{"compound": "SnAu2ZnS4", "space_group": "C2/m", "method": "r²SCAN", "shear modulus [GPa]": 18, "Young's modulus [GPa]": 50}
{"compound": "GaSi2P", "space_group": "R3m", "method": "r²SCAN", "shear modulus [GPa]": 63, "Young's modulus [GPa]": 154}
{"compound": "K2BaCu2O3", "space_group": "Amm2", "method": "r²SCAN+U", "shear modulus [GPa]": 21, "Young's modulus [GPa]": 55}
{"compound": "MgGa2Se4", "space_group": "I-4", "method": "r²SCAN+rVV10", "shear modulus [GPa]": 22, "Young's modulus [GPa]": 55}
{"compound": "Sn3Ba5", "space_group": "I4/mcm", "method": "r²SCAN", "shear modulus [GPa]": 15, "Young's modulus [GPa]": 36}
{"compound": "AlReSi", "space_group": "I4mm", "method": "r²SCAN+rVV10", "shear modulus [GPa]": 186, "Young's modulus [GPa]": 439}
{"compound": "Mo5Nb6Hf", "space_group": "P4/mmm", "method": "GGA-PBEsol", "shear modulus [GPa]": 65, "Young's modulus [GPa]": 176}
{"compound": "BeZn3S4", "space_group": "P-4m2", "method": "r²SCAN", "shear modulus [GPa]": 41, "Young's modulus [GPa]": 106}
{"compound": "Ra2CuO3", "space_group": "Immm", "method": "r²SCAN+U", "shear modulus [GPa]": 34, "Young's modulus [GPa]": 90}
{"compound": "ordered CsSb0.5As0.5", "space_group": "P212121", "method": "r²SCAN+rVV10", "shear modulus [GPa]": 5, "Young's modulus [GPa]": 14}
{"compound": "In5YN6", "space_group": "P31m", "method": "r²SCAN", "shear modulus [GPa]": 49, "Young's modulus [GPa]": 130}
{"compound": "HfTi3P4", "space_group": "P3m1", "method": "r²SCAN", "shear modulus [GPa]": 96, "Young's modulus [GPa]": 236}